Simulation summary

* InGaPSb (R3m), -2.4% uniaxial strain along [0001], other dimensions held: DFT-PBE mean nearest-neighbour distance 2.568 Å, shortest bond length from Ga to its first coordination sphere 2.546 Å, maximum distance from Ga to its first-shell neighbors 2.650 Å